At the ωB97M-V/C-PCM//B3LYP-D4 with no outer waters level, aqueous complex formation ([Co(C2H8N2)(H2O)4]^2+ + C2H8N2 = [Co(C2H8N2)2(H2O)2]^2+ + 2 H2O) (ligand, in any protonation state: ethylenediamine) (remark: the same calculation in ωB97M-V/SMD missed its lab check) shows a log10 K_assoc at T = 25 °C of 11.7.
According to rev-vdW-DF2, monolayer PtSe2 on a polar monolayer of α-In2Se3-type Ga2S3 (1×1 on 1×1 cells, the polar layer strained to fit, the polar layer's dipole away from PtSe2, which lies on its sixfold side) (remark: not checked against measurements) has an E_VBM(PtSe2) − E_VBM(polar layer) of 1.318 eV and a valence-band maximum (VBM) energy of PtSe2 aligned to the vacuum beneath the polar layer of -4.524 eV.
According to DLPNO-CCSD(T)/CBS//B3LYP-D4 plus ωB97M-V/SMD solvation, the aqueous cleavage of the Si-Si bond of Si(BH3⁻)(SiH3)(OH)-SiH3 (a cluster model of silicon with boron) by OH⁻ (3 further explicit waters, etchant at 1 mol/L, an alternative to the lowest path found, direct path with no adduct) (remark: this method missed its lab check; continuum solvation is poor at so high a charge) has an overall free-energy barrier ΔG‡ (25 °C, largest climb from the reactants or any earlier minimum) of 84.2 kJ/mol.
At the r2SCAN meta-GGA level, an O atom (bonded to 1 In and 3 Ga; 2.83 Å from the defect) at an O vacancy (charge +2; the missing O was bonded to 2 Ga and 1 Zn; nearest metals Zn at 2.0 Å, Ga at 2.2 Å, Ga at 2.3 Å, Ga at 2.5 Å and Ga at 3.3 Å) in amorphous InGaZnO_x (In/Ga/Zn molar ratio 2/1/1) (remark: not checked against measurements; a learned potential made the glass; without the cell's charged background, about 0.2 eV higher per unit of positive charge; with the core hole its sign may differ) shows a ΔEB(O 1s, initial state) with respect to the pristine-film O average of 0.41 eV and an O 1s binding energy shift without final-state effects, relative to the same atom in the absence of the defect of 0.38 eV.